{"compound": "TiSn3O8", "space_group": "Immm", "system": "Ti vacancy", "method": "r2SCAN with HSE06 band edges", "remark": "further charges may be stable", "unpaired-spin count for q = +2": 0.00, "unpaired-spin count for q = +1": 1, "unpaired-spin count for q = 0": 0.00, "unpaired-spin count for q = -3": 1, "unpaired-spin count for q = -4": 0.00}